Computed values

Task: estimate the PBEsol on rescaled r2SCAN geometries result for one argon atom introduced into the amorphous TiSi structure (mean over cells, without zero-point energy) (remark: not checked against measurements; the chain of hops may not join up in DFT; for H in metallic glasses such barriers are mostly above the measured ones; a learned potential made the glass).
Answer: permeation activation energy E_perm per argon atom, from the gas phase 7.02 eV

Q: What does PBEsol on rescaled r2SCAN geometries give for one helium atom introduced into the amorphous WN structure (in one cell, at the highest saddle of the easiest endless path, with nearby atoms W 1.76, N 1.79, N 2.05 Å away, without zero-point energy) (remark: not checked against measurements; for H in metallic glasses such barriers are mostly above the measured ones; a learned potential made the glass)?
A: The permeation activation energy E_perm per helium atom, from the gas phase is 3.93 eV and the diffusion activation energy is 3.07 eV.

Q: What does RPBE on rescaled r2SCAN geometries give for one chlorine atom introduced into the amorphous Al60Ti40 structure (in one cell, at the highest saddle of the easiest endless path, with nearby atoms Ti 2.29, Ti 2.30, Ti 2.32, Al 2.39, Al 2.40 Å away, without zero-point energy) (remark: not checked against measurements; the chain of hops may not join up in DFT; for H in metallic glasses such barriers are mostly above the measured ones; a learned potential made the glass)?
A: The per-atom activation energy of the permeation coefficient with Cl2 gas as the reference state is 1.73 eV.

Q: What does RPBE on rescaled r2SCAN geometries give for one oxygen atom introduced into the amorphous Ni50Zr50 structure (mean over cells, without zero-point energy) (remark: not checked against measurements; for H in metallic glasses such barriers are mostly above the measured ones; a learned potential made the glass)?
A: The permeation activation energy (per atom, referenced to gas-phase triplet O2) is -2.91 eV.

Task: estimate the RPBE on rescaled r2SCAN geometries result for an extra Cl atom in amorphous Ru70Ta30 (in one cell, at the highest saddle of the easiest endless path, with nearby atoms Ru 2.27, Ru 2.28, Ru 2.31, Ta 2.46, Ru 2.60, Ru 2.69, Ta 2.93 Å away, without zero-point energy) (remark: not checked against measurements; an unconverged hop may be higher; for H in metallic glasses such barriers are mostly above the measured ones; a learned potential made the glass).
Answer: per-atom activation energy of the permeation coefficient with Cl2 gas as the reference state 3.14 eV and diffusion activation energy 1.87 eV

Task: estimate the r²SCAN result for one sulfur atom introduced into the amorphous Ti35Al15N50 structure (mean over cells, without zero-point energy) (remark: not checked against measurements; the glass itself settled at a saddle, which makes this unsure; an unconverged hop may be higher; one hop may have a higher saddle; for H in metallic glasses such barriers are mostly above the measured ones; a learned potential made the glass).
Answer: permeation activation energy (per atom, referenced to gas-phase triplet S2) 1.81 eV

Task: estimate the RPBE on rescaled r2SCAN geometries result for one oxygen atom introduced into the amorphous W50Si20N30 structure (in one cell, at the highest saddle of the easiest endless path, with nearby atoms W 1.90, W 2.00, W 2.08 Å away, without zero-point energy) (remark: not checked against measurements; an unconverged hop may be higher; for H in metallic glasses such barriers are mostly above the measured ones; a learned potential made the glass).
Answer: permeation activation energy (per atom, referenced to gas-phase triplet O2) -0.56 eV and diffusion activation energy 2.33 eV

Task: estimate the PBEsol on rescaled r2SCAN geometries result for an extra B atom in amorphous Ti60Ni40 (in one cell, at the highest saddle of the easiest endless path, with nearby atoms Ni 1.88, Ni 1.93, Ti 2.17, Ti 2.23, Ti 2.25, Ti 2.41 Å away, without zero-point energy) (remark: not checked against measurements; the chain of hops may not join up in DFT; a learned potential made the glass).
Answer: effective permeation barrier per atom, relative to α-rhombohedral B 0.37 eV

Task: estimate the PBEsol on rescaled r2SCAN geometries result for an extra Br atom in amorphous WSi2 (mean over cells, without zero-point energy) (remark: not checked against measurements; leaves out a cell with no converged saddle; for H in metallic glasses such barriers are mostly above the measured ones; a learned potential made the glass).
Answer: per-atom activation energy of the permeation coefficient with Br2 gas as the reference state 4.93 eV

Task: estimate the r²SCAN result for one fluorine atom introduced into the amorphous Ta50N32O18 structure (in one cell, at the highest saddle of the easiest endless path, with nearby atoms Ta 2.00, Ta 2.12, Ta 2.19 Å away, without zero-point energy) (remark: not checked against measurements; a cell of the glass isn't fully settled; the settled glass's own saddles weren't calculated, which makes the barrier unsure; for H in metallic glasses such barriers are mostly above the measured ones; a learned potential made the glass).
Answer: per-atom activation energy of the permeation coefficient with F2 gas as the reference state -1.74 eV and diffusion activation energy 3.13 eV

Q: What does r²SCAN give for one hydrogen atom introduced into the amorphous Cu60Zr40 structure (in one cell, at the highest saddle of the easiest endless path, with nearby atoms Cu 1.62, Zr 1.97, Zr 1.98, Zr 2.46 Å away, without zero-point energy) (remark: this method missed its lab check on diffusion barriers; for H in metallic glasses such barriers are mostly above the measured ones; a learned potential made the glass)?
A: The per-atom activation energy of the permeation coefficient with H2 gas as the reference state is -0.11 eV and the diffusion activation energy is 0.80 eV.

Task: estimate the r²SCAN result for one chlorine atom introduced into the amorphous Ti35Al15N50 structure (in one cell, at the highest saddle of the easiest endless path, with nearby atoms Al 2.14, Ti 2.32, Ti 2.36, Ti 2.63 Å away, without zero-point energy) (remark: not checked against measurements; the glass itself settled at a saddle, which makes this unsure; a cell of the glass isn't fully settled; the settled glass's own saddles weren't calculated, which makes the barrier unsure; one hop may have a higher saddle; an unconverged hop may be higher; for H in metallic glasses such barriers are mostly above the measured ones; a learned potential made the glass).
Answer: per-atom activation energy of the permeation coefficient with Cl2 gas as the reference state 1.89 eV